## PtTe, (101) film, about 14 Å thick, with O for the outermost Te
hybrid DFT (HSE06) results
electron affinity: 4.97 eV

## TiHg (space group P4/mmm), (101) surface, 14.4 Å film
vdW-DF-cx results
remark: doubtful
magnetic moment per atom: 0.44 μB/atom